r2SCAN+rVV10 run on H2(ads) on TiN(111) with NH termination, one NH on every next nitrogen lattice site, molecular adsorbate, areal density 1.08 nm⁻² (remark: an idealized termination) finished: E_def(surface) = 0.00 eV, adsorbate deformation energy = 0.00 eV, interaction energy of the deformed adsorbate and surface = -0.06 eV, nonlocal dispersion contribution to the adsorption energy = -0.04 eV, ΔZPE of adsorption = 0.05 eV, highest harmonic wavenumber of the adsorbate = 4373 cm⁻¹
LAK on r2SCAN geometries run on In-site-doped InGaZnO4 (R3m, Hf/(Hf + In) = 6.25 at.%, N_Hf = 7.7×10²⁰ cm⁻³), crystal with Ga and Zn in separate layers, periodic array of neutral dopants, at the undoped r2SCAN lattice, site symmetry 3m, no spin-orbit coupling (remark: the same calculation in HSE06 missed its lab check; another form is close in energy, and other methods may prefer it) finished: Fermi level with the valence band maximum set to zero = 2.952 eV, optical band gap widening = 0.982 eV, electron Drude effective mass = 0.401 m0, intraband plasma frequency = 1.62 eV
HSE06-D3(BJ) on r2SCAN+rVV10 geometries run on a parallel bilayer of MoSe2 in AbA BcB stacking, under a vertical pressure of 0.5 GPa, sites lettered from the bottom, anions in capitals (remark: not checked against measurements) finished: Δφ (electrostatic potential in vacuum, above minus below) = -53.5 mV
DFT-PBEsol run on Si-I, interstitial La diffusion, path: the lowest for long-range travel, charge +3 (remark: a change of spin could lower the barrier; the same calculation in r2SCAN missed its lab check) finished: volume of migration, defined as +∂Em/∂p = -0.7 Å³, rate of change of the diffusion barrier with equibiaxial tensile strain in the (001) plane, lowest value over orientations = -46 meV/%, biaxial strain sensitivity of the activation energy for migration, (001) plane, tension positive, signed maximum over orientations = 31 meV/%, minimum strain derivative of the migration barrier over orientations, uniaxial stress along [110] (tensile strain positive) = -83 meV/%, highest change in migration barrier per unit tensile strain over all orientations, uniaxial stress along [110] = 49 meV/%
r2SCAN with HSE06 band edges run on t-HfO2, C interstitial (C_i) (remark: a lower state may be missing; a further charge may be stable) finished: maximum stable charge state, q_max = 4 e, lowest stable defect charge state = 0.00 e
r2SCAN on r2SCAN+rVV10 geometries run on bare W(110) surface, reacted Pt(MeCp)Me3 (split into C8H13Pt (on W) and CH3 (on W)), areal coverage of 0.88 per square nanometer (remark: other products may be lower) finished: work function Φ of the adsorbate/substrate system = 3.79 eV
r2SCAN + defect scattering theory run on Ni2Al3 in P-3m1, Si interstitial (Si_i) (remark: not checked against measurements) finished: Tr(Δρ0)/(3c) (c → 0) = 9.92 μΩ cm per at.%, dilute-limit defect resistivity per at.% for current along a = 7.18 μΩ cm per at.%, c-axis residual resistivity per atomic percent in the dilute limit = 15.4 μΩ cm per at.%
HSE06 on r2SCAN geometries run on amorphous In-Ga-Zn oxide (In:Ga:Zn = 10:1:1), In atom (bonded to 6 O; 3.60 Å from the defect) at an O vacancy holding one H (charge -1; as H on metal; the missing O was bonded to 2 In and 1 Ga; nearest metals Ga at 2.0 Å, In at 2.7 Å, In at 3.0 Å, In at 3.1 Å and In at 3.4 Å) (remark: such values missed their lab check, which had only other elements; a learned potential made the glass; it may ionize in a larger cell; metals trap two of the electrons, and in HSE06 such forms are almost never as stable as charge +1; includes a lasting rearrangement of the glass) finished: C_Q (e²qQ/h) of ¹¹⁵In = -219 MHz
transition-state theory on ωB97M-V//PBE0-D3(BJ) run on gas-phase reaction WO2Cl2 + H2 → WO2HCl + HCl (remark: not checked against measurements) finished: log10 of the pseudo-first-order rate constant in s⁻¹ at 100 Pa of co-reactant and 200 °C = -12.3, log10 of the pseudo-first-order rate constant in s⁻¹ at 100 Pa of co-reactant and 300 °C = -9.5, log10 of the pseudo-first-order rate constant in s⁻¹ at 100 Pa of co-reactant and 400 °C = -7.5
B2GP-PLYP-D3(BJ)//ωB97X-D3(BJ) run on gaseous RhOCl2, name: dichlorooxorhodium (remark: not checked against measurements; a ground state's spin is unsure) finished: first adiabatic ionization energy = 10.49 eV
DFT-PBEsol run on wz-Al0.67Sc0.33N:Mg,Ti with 2.08% Mg and 2.08% Ti as percentages of all cation sites, stress-free, single Al30Sc16TiMgN48 special quasirandom structure, collective polarization reversal through the hexagonal-BN-like intermediate (remark: the same calculation in r2SCAN+rVV10 missed its lab check; real films switch at far lower fields) finished: forward intrinsic coercive field (maximum-slope estimate from the switching path) = 7.5 MV/cm, backward-switching intrinsic Ec, from the steepest gradient of the energy–polarization path = 6.8 MV/cm
LAK on r2SCAN geometries run on non-crystalline In2O3, H atom (of a hydroxyl; nearest O at 0.970 and 1.93 Å; its O has In at 2.23 Å (which has 6 O), In at 2.28 Å (6 O), In at 2.38 Å (6 O), In at 2.58 Å (6 O)) at interstitial H (charge +1; as a hydroxyl; nearest metals In at 2.5 Å, In at 2.5 Å, In at 2.6 Å, In at 2.7 Å and In at 2.8 Å) (remark: such values missed their lab check, which had only other elements; a learned potential made the glass) finished: NQCC C_Q for ²H = 0.274 MHz, electric field gradient asymmetry parameter = 0.02
rev-vdW-DF2 run on CH2/Cu(111) finished: minimum adsorbate–surface C–Cu distance = 1.98 Å, longest C–H bond in the adsorbed species = 1.11 Å
LAK run on C on O's site in a stack of orthorhombic Hf0.5Zr0.5O2 between TiN(111) electrodes with 5.6 more O per nm², 6.7 Å from the electrode's outer plane at interface 1, in the orthorhombic Hf0.5Zr0.5O2, at a site bonded to 2 Hf + 1 Zr, 6.3×10¹³ per cm² (remark: one site in one model; includes a wider rearrangement of the stack; not checked against measurements) finished: energy to form the defect with electrons exchanged at the electrode Fermi level and atoms with graphite and free O2 molecules = 6.00 eV
B2GP-PLYP-D3(BJ)//ωB97X-D3(BJ) run on gas-phase dissociative ionization e⁻ + SiMe3(NHSiMe3) → SiMe3 + NHSiMe3⁺ (rearranged) + 2 e⁻ (remark: not checked against measurements) finished: thermodynamic threshold energy at 0 K = 10.54 eV
HSE06 on r2SCAN+rVV10 geometries run on a free-standing (011) film of 8 cation layers cut from monoclinic (P21/c) ZrO2, with 1 × (O added as a peroxide) on each face per 38 Å² cell (remark: not checked against measurements; the k-mesh can miss a band edge) finished: electron affinity (EA) based on the bulk conduction band edge, averaged over the top and bottom surfaces = 2.75 eV